SOGGA predicts that AuInSb (gold indium antimonide) (P3m1, No. 156) (remark: doubtful: it includes the strain energy of another functional's geometry) has a ΔE_f of -0.05 eV per atom.
DFT (r2SCAN) gives Ru3Co5 (Pmm2) a ΔE_f of 0.13 eV per atom.
PET-OMAD-S (machine-learned potential) gives Y2Ba2Te3SeH2 (Fmmm, No. 69) a ΔE_f of -1.31 eV per atom.
rev-vdW-DF2 gives AgCu2 (I4/mmm) (remark: doubtful: it includes the strain energy of another functional's geometry) a ΔE_f of 0.09 eV per atom.
DFT (r2SCAN) predicts that the Pt-Ni compound Pt5Ni3 (P4/mmm, No. 123) (remark: doubtful: it includes the strain energy of another functional's geometry) has a ΔE_f of -0.12 eV per atom.
hybrid DFT (HSE06) gives ZnCd2S2Te (Imm2, No. 44) a ΔE_f of -0.71 eV per atom.
PET-OMAD-S (machine-learned potential) predicts that Ca2Rh6B (calcium rhodium boride) (Fm-3m, No. 225) has a ΔE_f of -0.31 eV per atom.
vdW-DF2 gives the Mo-Rh-Pt compound Mo2Rh2Pt5 (C2/m, No. 12) (remark: doubtful: it includes the strain energy of another functional's geometry) a ΔE_f of -0.09 eV per atom.